First-principles data

We ran RPBE + transition-state theory with r2SCAN vibrations on tungsten disilicide in I4/mmm (W excess of 0.2 at.%) (remark: the same calculation in r2SCAN missed its lab check on diffusion in compounds; a lower path may exist; may not be converged with the cell's size) and found that its Arrhenius activation energy of the c-axis mass-transport diffusion coefficient of W (not the tracer coefficient) at 300 °C is 3.11 eV, its log10 of the mass-transport (non-tracer) diffusion coefficient of W along the c axis in cm²/s at 100 °C is -45.8, its log10 of the mass-transport (non-tracer) diffusion coefficient of W along the c axis in cm²/s at 300 °C is -31.1 and its log10 of the mass-transport (non-tracer) diffusion coefficient of W along the c axis in cm²/s at 400 °C is -27.1.